Computed values

We ran r2SCAN on F on O's site next to a vacancy of Hf in HfZrO4 [Pc] (polar orthorhombic phase, Hf and Zr in alternate (001) planes, charge -3, on the O site with 2 Hf at 2.04 to 2.13 Å and 1 Zr at 2.17 Å) (remark: such values missed their lab check, which had only other elements) and found that its initial-state Zr 3d binding-energy shift from the perfect crystal (one atom 2.9 Å from the defect's centre) is -0.21 eV, its initial-state Zr 3d binding-energy shift from the perfect crystal (one atom 3.4 Å from the defect's centre) is -0.72 eV and its initial-state Zr 3d binding-energy shift from the perfect crystal (one atom 4.1 Å from the defect's centre) is -0.72 eV.
We ran r2SCAN on the (V_O–Ge_Zr) defect complex in monoclinic zirconium dioxide (charge +2, on the O site with 3 Zr at 2.05 to 2.16 Å) (remark: such values missed their lab check, which had only other elements) and found that its initial-state Zr 3d binding-energy shift from the perfect crystal (one atom 2.7 Å from the defect's centre) is 0.59 eV, its initial-state Zr 3d binding-energy shift from the perfect crystal (one atom 2.8 Å from the defect's centre) is 0.51 eV, its initial-state Zr 3d binding-energy shift from the perfect crystal (one atom 4.0 Å from the defect's centre, the lower in value of 2 sorts there) is 0.21 eV and its initial-state Zr 3d binding-energy shift from the perfect crystal (one atom 4.0 Å from the defect's centre, the higher in value of 2 sorts there) is 0.64 eV.